Compound	System	Method	Remark	Eth (thermochemical, 0 K) [eV]
the gas-phase dissociative electron attachment e⁻ + SiH2(OMe) → SiH(OMe) + H⁻	-	PBE0-D3(BJ)//ωB97X-D3(BJ)	not checked against measurements	1.80
gas-phase dissociative ionization e⁻ + SeMeBr → SeBr⁺ + CH3 + 2 e⁻	-	ωB97M-V//ωB97X-D3(BJ)	not checked against measurements	11.67
the gas-phase dissociative electron attachment e⁻ + CoCp(CNMe) → Co(CNMe)⁻ + Cp	CNMe: methyl isocyanide	ωB97M-V//ωB97X-D3(BJ)	not checked against measurements; the double hybrid and the other functionals disagree; a ground state's spin is unsure; spin-contaminated	3.50
gas-phase dissociative electron attachment e⁻ + ZrMe(OMe) → Zr(OMe) + CH3⁻	-	B2GP-PLYP-D3(BJ)//ωB97X-D3(BJ)	not checked against measurements; a ground state's spin is unsure; spin-contaminated	2.81